Simulation summary

## YTl2InBr6 (space group R3), Hg substituting for In, 1 in 4
DFT-LDA results
remark: doubtful: it includes the strain energy of another functional's geometry
energy of substitution: 1.3 eV

## TiRh3, film, in (111) orientation,, about 13 Å thick, with cobalt in place of the outermost rhodium
r2SCAN meta-GGA results
remark: doubtful
electronic density of states near the Fermi level (within about 0.2 eV): 0.842 states/eV per atom
spin polarization near EF: -14.96 %
maximum local spin moment: 1.843 Bohr magnetons

## YSc3Ni4 (space group R-3m), (10-10) surface, 6.4 Å film
DFT (PBEsol) results
electronic density of states near the Fermi level (within about 0.2 eV): 0.831 states/eV per atom

## TiIn, film, in (001) orientation,, ~10 Å thick ({10-10} of the parent hexagonal lattice), outermost In replaced by Ga
HSE06 hybrid DFT results
electronic density of states near the Fermi level (within about 0.2 eV): 0.408 states/eV per atom
spin polarization near EF: 60.36 %
maximum local spin moment: 1.330 Bohr magnetons

## Cd3ZnSTeSe2 (space group Amm2, no. 38)
B3PW91 results
energy of mixing ΔE_mix (reference states: Cd3ZnSTe3 and Cd3ZnSSe3, both in space group Amm2): 25.14 meV per atom

## TaW7 (space group R-3m), neutral B interstitial, 32-atom cell, W-rich
DFT (PBEsol) results
defect formation enthalpy ΔHf: 2.2 eV

## TiTaB3 (space group Cmcm, no. 63), neutral tantalum monovacancy, 50-atom simulation cell
HISS results
electronic density of states near the Fermi level (within about 0.4 eV): 0.164 states/eV per atom

## Ag2ZnGeS4 (space group Pmn21, no. 31), mercury at the zinc position, substituted fraction x = 1/4
PBE0 results
calculated widest gap in the density of states around EF: 2.435 eV
calculated gap between the highest occupied and lowest unoccupied levels: 2.435 eV
measured: undoped Ag2ZnGeS4 (phase not stated): band gap 2.5 eV (powder)

## ScBiSb2Se6, neutral selenium monovacancy (site 6 of 6) in a sheet, 20-atom simulation cell, with respect to the elemental phases
DFT (PBEsol) results
defect formation enthalpy ΔHf: 1.6 eV

## Pt2AuGa2 (space group P4/mbm)
MS-B86bl results
remark: doubtful: it includes the strain energy of another functional's geometry
ΔHf: -0.5 eV/atom

## Ta6WMo (space group I4/mmm, no. 139)
SevenNet-l3i5 (machine-learned potential) results
bulk elastic modulus: 195 GPa

## Pd8Te (space group I4/mmm, no. 139)
PET-MAD-S 1.6 (machine-learned potential) results
remark: without LO-TO splitting
ω_max(Γ): 178 cm-1

## CaZn4Si3 (space group P4/mmm)
DFT-LDA results
ΔHf: -0.2 eV/atom

## ZrCoC (space group P-62m, no. 189)
DFT (PBEsol) results
electronic density of states near the Fermi level (within about 0.4 eV): 0.598 states/eV per atom
spin polarization near EF: 7.31 %
maximum local spin moment: 0.594 Bohr magnetons

## Sr2Bi2O2Te3 (space group C2/m), (010) surface, 4.2 Å film
r2SCAN meta-GGA results
mean NN distance: 2.414 Å
z_max − z_min of the slab's atomic positions: 2.362 Å
smallest interatomic separation: 2.091 Å

## ZrRuAl (space group P31m, no. 157), neutral zirconium on the aluminum site, 27-atom simulation cell, with respect to the elemental phases
r2SCAN meta-GGA results
defect formation enthalpy ΔHf: 1.0 eV